Calculated properties

1. Zn(CH$_3$CH)(C$_2$H$_5$) + OH abstraction channel of the gas-phase O + Zn(C$_2$H$_5$)$_2$ reaction: CCSD(T)//ωB97X-D3(BJ) enthalpy change from reactants to products at 298 K -26.0 kJ mol⁻¹
2. gas-phase reaction Zr(NH$_2$)Cl$_3$ + NH$_3$ → Zr(NH$_2$)$_2$Cl$_2$ + HCl: r2SCAN-D4//ωB97X-D3(BJ) (remark: the same calculation in ωB97M-V missed its lab check on transition metals' reaction enthalpies) enthalpy change from reactants to products at 298 K 87.4 kJ mol⁻¹
3. the gas-phase protolysis SnCl4 + CH3SH → Sn(CH3S)Cl3 + HCl: PW6B95-D3(BJ)//ωB97X-D3(BJ) enthalpy change from reactants to products at 298 K 10.2 kJ mol⁻¹
4. gas-phase reaction CpRh(C4H6) + CH$_3$CH$_2$OH → Rh(CH$_2$CHCHCH$_2$)(CH$_3$CH$_2$O) + C5H6: CCSD(T)//ωB97X-D3(BJ) (remark: the same calculation in ωB97M-V missed its lab check on transition metals' reaction enthalpies) enthalpy change from reactants to products at 298 K 181.1 kJ mol⁻¹
5. gas-phase ligand exchange MoO$_2$F$_2$ + CH$_3$CH(CH$_3$)OH → MoO$_2$(CH$_3$CH(CH$_3$)O)F + HF: r2SCAN-D4//ωB97X-D3(BJ) (remark: the same calculation in ωB97M-V missed its lab check on transition metals' reaction enthalpies) enthalpy change from reactants to products at 298 K -1.1 kJ mol⁻¹
6. gas-phase oxidative addition Ir(EtCp)(CO) + SiH2Cl2 → IrH(SiHCl2)(EtCp)(CO): PW6B95-D3(BJ)//ωB97X-D3(BJ) (remark: the same calculation in ωB97M-V missed its lab check on transition metals' reaction enthalpies; strong spin-orbit coupling is left out) enthalpy change from reactants to products at 298 K -317.2 kJ mol⁻¹
7. metathesis reaction ZrH$_3$Cl + AlH$_3$ → ZrH$_4$ + AlH$_2$Cl in the gas phase: ωB97M-V//ωB97X-D3(BJ) (remark: not checked against measurements) enthalpy change from reactants to products at 298 K 58.6 kJ mol⁻¹, Δ$_r$G(100 °C, 1 bar) 59.2 kJ mol⁻¹, Δ$_r$G(200 °C, 1 bar) 59.4 kJ mol⁻¹, Δ$_r$G(300 °C, 1 bar) 59.6 kJ mol⁻¹, Δ$_r$G(400 °C, 1 bar) 59.7 kJ mol⁻¹
8. the gas-phase protolysis Cu(P(CH3)3)(acac) + CH3OH → Cu(P(CH3)3)(CH3O) + Hacac, Hacac: acetylacetone (enol), acac: acetylacetonate: ωB97M-V//ωB97X-D3(BJ) (remark: this method missed its lab check on transition metals' reaction enthalpies) enthalpy change from reactants to products at 298 K 83.2 kJ mol⁻¹, Δ$_r$G(100 °C, 1 bar) 74.4 kJ mol⁻¹, Δ$_r$G(200 °C, 1 bar) 72.0 kJ mol⁻¹, Δ$_r$G(300 °C, 1 bar) 69.8 kJ mol⁻¹, Δ$_r$G(400 °C, 1 bar) 67.5 kJ mol⁻¹
9. gas-phase reaction of the acetylacetonate complex Ir(acac)(CO)$_2$ with CH$_3$SH to form Ir(CH$_3$S)(CO)$_2$ and enol acetylacetone, Hacac: acetylacetone (enol), acac: acetylacetonate: r2SCAN-D4//ωB97X-D3(BJ) (remark: the same calculation in ωB97M-V missed its lab check on transition metals' reaction enthalpies) enthalpy change from reactants to products at 298 K 100.0 kJ mol⁻¹
10. protolysis reaction Rh(CH$_2$CHCH$_2$)(CO)$_2$(g) + CH$_3$C(O)OH(g) → Rh(CH$_3$C(O)O)(CO)$_2$(g) + CH$_3$CHCH$_2$(g): r2SCAN-D4//ωB97X-D3(BJ) (remark: the same calculation in ωB97M-V missed its lab check on transition metals' reaction enthalpies) enthalpy change from reactants to products at 298 K -15.1 kJ mol⁻¹
11. metathesis reaction MoF$_6$ + GeH$_4$ → MoHF$_5$ + GeH$_3$F in the gas phase: PW6B95-D3(BJ)//ωB97X-D3(BJ) (remark: not checked against measurements) enthalpy change from reactants to products at 298 K 59.5 kJ mol⁻¹
12. metathesis reaction HfH$_2$(CH$_3$O)$_2$ + AlH$_3$ → HfH$_3$(CH$_3$O) + AlH$_2$(CH$_3$O) in the gas phase: PW6B95-D3(BJ)//ωB97X-D3(BJ) (remark: not checked against measurements) enthalpy change from reactants to products at 298 K 68.7 kJ mol⁻¹
13. the gas-phase protolysis Ir(cod)Cp + CH3OH → Ir(CH3O)(cod) + CpH, cod: 1,5-cyclooctadiene: PBE0-D3(BJ)//ωB97X-D3(BJ) (remark: the same calculation in ωB97M-V missed its lab check on transition metals' reaction enthalpies) enthalpy change from reactants to products at 298 K 186.5 kJ mol⁻¹
14. the gas-phase abstraction MoCl4 + GeH3 → MoCl3 + GeH3Cl: ωB97M-V//ωB97X-D3(BJ) (remark: this method missed its lab check on transition metals' reaction enthalpies) enthalpy change from reactants to products at 298 K -87.3 kJ mol⁻¹, Δ$_r$G(100 °C, 1 bar) -90.1 kJ mol⁻¹, Δ$_r$G(200 °C, 1 bar) -90.9 kJ mol⁻¹, Δ$_r$G(300 °C, 1 bar) -91.8 kJ mol⁻¹, Δ$_r$G(400 °C, 1 bar) -92.6 kJ mol⁻¹
15. the gas-phase protolysis GeClF3 + HF → GeF4 + HCl: PBE0-D3(BJ)//ωB97X-D3(BJ) enthalpy change from reactants to products at 298 K 12.1 kJ mol⁻¹
16. the gas-phase oxidative addition Pt(CH3)2 + GeH4 → PtH(GeH3)(CH3)2: CCSD(T)//ωB97X-D3(BJ) (remark: the same calculation in ωB97M-V missed its lab check on transition metals' reaction enthalpies; a species has a lower, rearranged form; the bond is only partly broken in the product) enthalpy change from reactants to products at 298 K -84.4 kJ mol⁻¹
17. the gas-phase protolysis ZnCl2 + CH3CH(CH3)OH → Zn(CH3CH(CH3)O)Cl + HCl: r2SCAN-D4//ωB97X-D3(BJ) enthalpy change from reactants to products at 298 K 79.2 kJ mol⁻¹
18. gas-phase reaction MoH$_3$Cl + H$_2$ → MoH$_4$ + HCl: ωB97M-V//ωB97X-D3(BJ) (remark: this method missed its lab check on transition metals' reaction enthalpies) enthalpy change from reactants to products at 298 K 144.7 kJ mol⁻¹, Δ$_r$G(100 °C, 1 bar) 142.0 kJ mol⁻¹, Δ$_r$G(200 °C, 1 bar) 141.6 kJ mol⁻¹, Δ$_r$G(300 °C, 1 bar) 141.4 kJ mol⁻¹, Δ$_r$G(400 °C, 1 bar) 141.3 kJ mol⁻¹
19. the gas-phase ligand exchange TaCp(CO)4 + AlCl3 → TaCl(CO)4 + AlCpCl2: PBE0-D3(BJ)//ωB97X-D3(BJ) (remark: not checked against measurements) enthalpy change from reactants to products at 298 K 135.2 kJ mol⁻¹
20. gas-phase abstraction Co(EtCp)2 + H → Co(cyclo[C(CHCH3)CHCHCHCH])(EtCp) + H2: ωB97M-V//ωB97X-D3(BJ) (remark: this method missed its lab check on transition metals' reaction enthalpies) enthalpy change from reactants to products at 298 K -69.2 kJ mol⁻¹, Δ$_r$G(100 °C, 1 bar) -80.8 kJ mol⁻¹, Δ$_r$G(200 °C, 1 bar) -83.5 kJ mol⁻¹, Δ$_r$G(300 °C, 1 bar) -86.1 kJ mol⁻¹, Δ$_r$G(400 °C, 1 bar) -88.6 kJ mol⁻¹
21. gas-phase abstraction Si(CH3)3(N(CH3)2) + NH2 → Si(CH3)3(N(CH2)(CH3)) + NH3: PBE0-D3(BJ)//ωB97X-D3(BJ) enthalpy change from reactants to products at 298 K -70.2 kJ mol⁻¹
22. gas-phase abstraction Ru(C2H5)Cp(CO)2 + O → Ru(C2H4)Cp(CO)2 + OH: PBE0-D3(BJ)//ωB97X-D3(BJ) (remark: the same calculation in ωB97M-V missed its lab check on transition metals' reaction enthalpies) enthalpy change from reactants to products at 298 K -55.2 kJ mol⁻¹
23. gas-phase reaction AlF$_3$ + PH$_3$ → Al(PH$_2$)F$_2$ + HF: PW6B95-D3(BJ)//ωB97X-D3(BJ) enthalpy change from reactants to products at 298 K 119.8 kJ mol⁻¹
24. the gas-phase addition Mo((CH3)3CN)2Cl2 + BCl3 → Mo(BCl2NC(CH3)3)((CH3)3CN)Cl3: ωB97M-V//ωB97X-D3(BJ) (remark: not checked against measurements) enthalpy change from reactants to products at 298 K -63.9 kJ mol⁻¹, Δ$_r$G(100 °C, 1 bar) 7.0 kJ mol⁻¹, Δ$_r$G(200 °C, 1 bar) 26.5 kJ mol⁻¹, Δ$_r$G(300 °C, 1 bar) 45.8 kJ mol⁻¹, Δ$_r$G(400 °C, 1 bar) 65.1 kJ mol⁻¹
25. gas-phase abstraction Rh(EtCp)(CO)2 + Br → Rh(cyclo[C(CHCH3)CHCHCHCH])(CO)2 + HBr: ωB97M-V//ωB97X-D3(BJ) (remark: this method missed its lab check on transition metals' reaction enthalpies) enthalpy change from reactants to products at 298 K 11.3 kJ mol⁻¹, Δ$_r$G(100 °C, 1 bar) -1.2 kJ mol⁻¹, Δ$_r$G(200 °C, 1 bar) -4.6 kJ mol⁻¹, Δ$_r$G(300 °C, 1 bar) -8.1 kJ mol⁻¹, Δ$_r$G(400 °C, 1 bar) -11.6 kJ mol⁻¹
26. RuCl2(CO)3 + SiCl3 → RuCl(CO)3 + SiCl4 (abstraction, gas phase): ωB97M-V//ωB97X-D3(BJ) (remark: this method missed its lab check on transition metals' reaction enthalpies) enthalpy change from reactants to products at 298 K -179.9 kJ mol⁻¹, Δ$_r$G(100 °C, 1 bar) -174.3 kJ mol⁻¹, Δ$_r$G(200 °C, 1 bar) -172.9 kJ mol⁻¹, Δ$_r$G(300 °C, 1 bar) -171.5 kJ mol⁻¹, Δ$_r$G(400 °C, 1 bar) -170.0 kJ mol⁻¹
27. gas-phase insertion MoCp2Cl2 + SiH2 → Mo(SiH2Cl)Cp2Cl: r2SCAN-D4//ωB97X-D3(BJ) (remark: the same calculation in ωB97M-V missed its lab check on transition metals' reaction enthalpies) enthalpy change from reactants to products at 298 K -343.1 kJ mol⁻¹
28. gas-phase reaction NbF$_5$ + CH$_3$SH → Nb(CH$_3$S)F$_4$ + HF: PW6B95-D3(BJ)//ωB97X-D3(BJ) (remark: the same calculation in ωB97M-V missed its lab check on transition metals' reaction enthalpies) enthalpy change from reactants to products at 298 K 48.4 kJ mol⁻¹
29. the gas-phase oxidative addition WCp2 + N2H4 → W(NH2)2Cp2: PW6B95-D3(BJ)//ωB97X-D3(BJ) (remark: the same calculation in ωB97M-V missed its lab check on transition metals' reaction enthalpies; strong spin-orbit coupling is left out) enthalpy change from reactants to products at 298 K -251.5 kJ mol⁻¹
30. gas-phase ligand exchange SnCl2 + (CH3)2NNH2 → Sn(CH3N(CH3)NH)Cl + HCl: CCSD(T)//ωB97X-D3(BJ) enthalpy change from reactants to products at 298 K 60.4 kJ mol⁻¹
31. protolysis reaction GaF$_3$(g) + (CH$_3$)$_3$CNH$_2$(g) → Ga((CH$_3$)$_3$CNH)F$_2$(g) + HF(g): r2SCAN-D4//ωB97X-D3(BJ) enthalpy change from reactants to products at 298 K 21.5 kJ mol⁻¹
32. gas-phase protolysis NbH3Cp2 + N2H4 → NbH2(NH2NH)Cp2 + H2: r2SCAN-D4//ωB97X-D3(BJ) (remark: the same calculation in ωB97M-V missed its lab check on transition metals' reaction enthalpies) enthalpy change from reactants to products at 298 K 20.6 kJ mol⁻¹